Computed values

crystal; symmetry; functional; remark; undoped conductivity over relaxation time (600 K) [×10¹⁸ per Ω m s]; undoped conductivity over relaxation time (900 K) [×10¹⁸ per Ω m s]
InAlSb2; I-42d; r2SCAN + SOC; The undoped crystal's own electrons and holes change the coefficient by 10 μV/K or more up to 10¹⁸ per cm³ at 900 K, and the second set's often at heavier doping and lower temperature too. Those values hang on the gap, and on giving electrons and holes the same relaxation time. r2SCAN usually makes a gap too narrow. HSE06 gives these bands a gap of 1.15 eV; 0.00063; 0.027
PtSnS; Pca21; HSE06 + SOC; -; 0.00038; 0.022